Computed values

At the r²SCAN level, Au substituting for Pd in Sc2Pd2Ge (space group C2/c) (1 in 12) shows a lattice parameter a of 9.183 Å, a length of lattice vector b of 5.823 Å, a cell length c of 7.076 Å, a mean dopant-site bond length (CN = 11) of 2.882 Å and a change in average atomic volume of 0.500 %.

According to r²SCAN, Ge-site Al in Co3SrGe2 (space group No. 191) (1 in 12) has a lattice parameter a of 5.474 Å, a cell length c of 3.532 Å, a mean dopant-site bond length (CN = 6) of 2.413 Å and a change in average atomic volume of 0.095 %.

At the PBEsol level, Co-site Fe (site 4 of 4) in CoIr (space group No. 160) (6.25% Fe) (remark: not the ground state) shows a lattice parameter a of 2.634 Å, a cell length c of 49.94 Å, a mean dopant-site bond length (CN = 12) of 2.607 Å and a change in average atomic volume of 0.195 %.

According to HSE06, O-site S (site 1 of 3) in Zr3Sr2O8 (space group No. 12) (1 in 16) has a lattice parameter a of 11.76 Å, a length of lattice vector b of 6.621 Å, a cell length c of 5.560 Å, a mean dopant-site bond length (CN = 3) of 2.628 Å and a change in average atomic volume of 3.159 %.

According to r²SCAN, Zn2HgCdTe4 (space group No. 25) has a lattice parameter a of 4.465 Å, a length of lattice vector b of 8.924 Å and a cell length c of 6.385 Å.

According to r²SCAN, Sc-site Zr in GaPtSc (space group No. 62) (1 in 8) (remark: doubtful: the k-mesh, or the interpolation on it, may be too coarse) has a lattice parameter a of 6.402 Å.

At the r²SCAN level, Ta-site Sn in TaP (space group No. 109) (1 in 18) shows a lattice parameter a of 3.337 Å, a mean dopant-site bond length (CN = 6) of 2.657 Å and a change in average atomic volume of 1.353 %.

At the r2SCAN+rVV10 level, Zr-site Rh in ZrS3 (space group No. 11) (1 in 8) shows a lattice parameter a of 5.063 Å, a length of lattice vector b of 3.662 Å, a cell length c of 9.157 Å, a mean dopant-site bond length (CN = 8) of 2.689 Å and a change in average atomic volume of 0.858 %.